We ran hybrid DFT (HSE06) on N4NbSc3 in Cmmm, no. 65 and found that its calculated energy gap is 0.00 eV.